First-principles data

Cu(100) + 1.0 N/nm² (adsorbed on the bare surface), reaction N(g) → N(surface), 1.01 nm² surface cell / rev-vdW-DF2//r2SCAN+rVV10 (remark: r2SCAN+rVV10 missed its lab check) / coverage-averaged reaction energy, 0 → this coverage: -4.67 eV